compound & symmetry & theory & arithmetic mean of the Voigt and Reuss shear moduli [GPa] & isotropic Young's modulus in the Voigt–Reuss–Hill (VRH) scheme [GPa] & VRH Poisson's ratio & longitudinal wave speed c$_{L}$ in a polycrystal [km s⁻¹] & transverse sound velocity v$_{t}$ of the polycrystalline aggregate [km s⁻¹] & Debye temperature (elastic) [K] \\
\hline
intermetallic BaZnPbGa$_{2}$ & Imm2 & PET-OMAD-S (machine-learned potential) & 19.46 & 51.03 & 0.311 & 3.077 & 1.612 & 185.2 \\